Calculated properties

GGA-PBEsol gives a neutral Cd vacancy in chalcopyrite CdSnAs2 (space group I-42d) (32-atom cell) an average displacement of first-nearest-neighbor atoms away from the defect site of -0.366 Å and a displacement d_max of the most displaced host atom of 0.387 Å.
GGA-PBEsol predicts that the neutral V_Sn defect in trigonal SnSi3C4 (space group P3m1) (32-atom supercell) has an average displacement of first-nearest-neighbor atoms away from the defect site of -0.010 Å and a displacement d_max of the most displaced host atom of 0.164 Å.
GGA-PBEsol predicts that the neutral Hf_In defect in cubic Hf3InN4 (space group Pm-3m) (32-atom supercell) has an average displacement of first-nearest-neighbor atoms away from the defect site of -0.014 Å and a displacement d_max of the most displaced host atom of 0.050 Å.
GGA-PBEsol predicts that the neutral V_O defect (site 3 of 9) in trigonal LaYO3 (lanthanum yttrium oxide) (space group P3m1) (45-atom supercell) has an average displacement of first-nearest-neighbor atoms away from the defect site of 0.021 Å and a displacement d_max of the most displaced host atom of 0.079 Å.